Computed values

r2SCAN+U+rVV10 gives LiAlTiO4 (Imma, No. 74) a lattice thermal conductivity in its best direction at 300 K by the Boltzmann equation in r2SCAN+U of 13.90 W/(m K).